orthorhombic strontium cerate
functional: LDA
remark: this method missed its lab check
calculated energy gap: 2.3 eV

180° domain boundary on (112̄0) in wurtzite GaN, armchair 180° wall, a-lattice strained biaxially by -1%, ⊥ P_s
functional: r²SCAN+rVV10
remark: not checked against measurements; small changes of the gap are unreliable
calculated energy gap (of a single domain, on the supercell's k-mesh): 2.4 eV
calculated energy gap (with the walls, on the supercell's k-mesh): 2.5 eV
VBM shift relative to a single domain: -0.02 eV
ΔE_CBM (vs. single domain): 0.05 eV

parallel-stacked bilayer H-MoTe₂ (AbA BcB), ε_biaxial = +1%, registry given bottom first, anions in caps
functional: r²SCAN+rVV10
remark: not checked against measurements
calculated energy gap: 1.0 eV

Al₀.₆₇Sc₀.₃₃N:B (8.33 cat%), layered hexagonal structure with the layers fixed flat, fully relaxed, single Al₂₈Sc₁₆B₄N₄₈ SQS
functional: HSE06 on r²SCAN+rVV10 geometries
remark: this method missed its lab check
calculated energy gap (counting any defect levels): 2.7 eV